{"formula": "reaction AlH(N(CH3)2)2* → Al(N(CH3)2)2* + H* on Al/Co-terminated CoAl(110)", "xc": "rev-vdW-DF2", "remark": "this method puts whole depositions too far uphill", "ΔEr (each adsorbed species calculated separately) [eV]": 0.04}
{"formula": "pristine Ru(0001)", "case": "reaction HfCl4 → HfCl3* + Cl* at a full inhibitor layer of thiophene (bound by thiophene → C4H4S*; 2.5 per nm²), less one molecule per cell,, supercell area of 1.57 nm²", "xc": "rev-vdW-DF2//r2SCAN+rVV10", "remark": "not checked against measurements; an unconfirmed saddle", "transition-state level, with the zero of energy at the separated reactants [eV]": -1.94, "increase in TS energy caused by the inhibitor, relative to the uninhibited surface, each at its best site [eV]": 0.38}
{"formula": "MgO", "sg": "Fm-3m", "case": "Sb on Mg's site", "xc": "G0W0@r2SCAN + r2SCAN relaxation energies", "remark": "a charge may not be stable; the host's gap may be too narrow; not converged with the cell's size; not checked against measurements", "charge-state transition level (+1/0) referenced to the VBM [eV]": 6.87, "charge-state transition level (0/−1) referenced to the VBM [eV]": 6.84}
{"formula": "SiC", "sg": "P63mc", "case": "stacking fault (2,3) on (0001), 6H polytype, Zhdanov numbers counted towards the Si face", "xc": "PBEsol on r2SCAN geometries", "potential energy offset for electrons across the fault, cation-face side minus anion-face side [eV]": 0.043}
{"formula": "amorphous Al2O3 surface with an OH density of 7.2 nm⁻²", "case": "reaction O-H* + MoO2Cl2 → O-MoO2Cl* + HCl at a full inhibitor layer of hexamethyldisilazane (bound by SiMe3(NHSiMe3) + H* → SiC3H9* + SiC3H11N; 2.7 per nm²), supercell area of 1.11 nm²", "xc": "r2SCAN+rVV10", "remark": "not checked against measurements; from a constrained structure, not a true saddle; one patch of a glass that a learned potential made; the products lie above the transition state; the slab has a lower form", "transition-state level, with the zero of energy at the separated reactants [eV]": -0.12}
{"formula": "wurtzite GaN", "sg": "P63mc", "case": "Re on Ga's site, net spin 1 μB at charge +3 and 2 μB at charge +2", "xc": "HISS", "remark": "such values missed their lab check", "luminescence band width at 0 K for capture of an electron by the defect with charge +3 [eV]": 0.48}
{"formula": "c-In2O3", "case": "ruthenium at the indium position, charge +2, spin 3/2, on the In site with 6 O at a mean 2.18 Å, about S6 symmetry, nucleus: O with 4 In at 2.10 to 2.26 Å, 4.04 Å from the atom with the most spin, mean of 6 alike", "xc": "HSE06", "isotropic ¹⁷O HFCC [MHz]": -2.00, "anisotropic ¹⁷O hyperfine coupling constant b (A∥ = a + 2b) [MHz]": -0.67, "¹⁷O quadrupolar coupling constant CQ [MHz]": -1.53, "nuclear quadrupole coupling asymmetry η": 0.22, "atomic spin population (Voronoi partitioning) [electrons]": 0.019, "s contribution to the site's PAW-sphere spin magnetisation [electrons]": 0.001}
{"formula": "amorphous SiO2 surface with an OH density of 4.1 nm⁻²", "case": "reaction [C2H3O2]* + Ta(NMe2)5 → NMe2* + [C2H3O2]Ta(NMe2)4 (Ta(NMe2)5 = pentakis(dimethylamido)tantalum) at a full inhibitor layer of acetic acid (bound by AcOH + OH* → C2H3O2* + H2O; 3.4 per nm²), less one molecule per cell,, supercell area of 1.45 nm²", "xc": "ωB97M-V//r2SCAN+rVV10", "remark": "not checked against measurements; an unconfirmed saddle; one patch of a glass that a learned potential made; the slab has a lower form", "transition-state level, with the zero of energy at the separated reactants [eV]": 0.37, "barrier height measured from the adsorbed state [eV]": 1.27}
{"formula": "gas-phase reaction Ti(OMe)3(OiPr) → Ti(OMe)2(OiPr) + OMe", "xc": "ωB97M-V//PBE0-D3(BJ)", "remark": "not checked against measurements; unsure, as CCSD(T) disagrees", "ΔH_diss(298 K) of the bond [kJ/mol]": 372.6, "Gibbs free energy change of the reaction at 298 K and 1 bar [kJ/mol]": 316, "Gibbs free energy change of the reaction at 500 K and 1 bar [kJ/mol]": 275, "Gibbs free energy change of the reaction at 700 K and 1 bar [kJ/mol]": 234}
{"formula": "GaAs", "sg": "F-43m, #216", "case": "Ga-site Be at the (111) ISF, charge state -1, relative to its bulk site on the lower-energy side of the polar fault", "xc": "r2SCAN (VASP)", "remark": "not checked against measurements; uncertain by about 0.005 eV from the potential step across the fault", "E_site at d = 0.4 Å from the fault center (cation-face side, hexagonal layer) [eV]": 0.043, "relative defect energy ΔE at a hexagonal (h) site 2.9 Å from the fault mid-plane towards the anion-polar face [eV]": 0.028, "segregation energy in a cubic-stacked layer 3.7 Å from the fault centre towards the cation face [eV]": 0.017, "segregation energy in a cubic-stacked layer 10.2 Å from the fault centre towards the cation face [eV]": 0.002}
{"formula": "Mo(NH3)Cl5 adsorbed on the Mo/N-terminated (001) surface of β-Mo2N", "xc": "rev-vdW-DF2", "remark": "some starts fell apart, so it may be short-lived", "net charge of the adsorbed species by Bader analysis [e]": -1.29, "ΔΦ (after minus before adsorption) at one adsorbate per 1.08 nm² [eV]": 0.27, "highest unscaled harmonic adsorbate frequency ω_max [cm-1]": 3455}
{"formula": "h-BN", "sg": "P63/mmc, #194", "case": "defect pair of a vacancy on the nitrogen sublattice and interstitial hydrogen, at the measured lattice, charge -1, spin 1/2, about Cs symmetry, nucleus: B with 1 H at 1.17 Å and 2 N at 1.43 Å, 2.64 Å from the atom with the most spin", "xc": "HSE06", "remark": "in a test radical the isotropic part was over 25% off the all-electron value", "a_iso(¹¹B) [MHz]": 25.4, "b(¹¹B) (A∥ = a + 2b) [MHz]": 2.59}